{"formula": "intermetallic Mg3Pd2In", "sg": "P4/mmm", "case": "(110) surface, 8.7 Å film", "xc": "rev-vdW-DF2", "work function φ [eV]": 4.06}